DFT results

Crystal & Space group & Method & Computed bandgap energy [eV] \\
\hline
Sc$_5$Y$_3$O$_{12}$ & Ia$\bar{3}$d & hybrid DFT (HSE06) & 5.66 \\